compound  system  functional  remark  lowest stable net charge [e]
monoclinic HfO₂  lanthanum–magnesium defect pair (LaHf–MgHf)  HSE06 hybrid DFT  shallow levels aren't counted  -3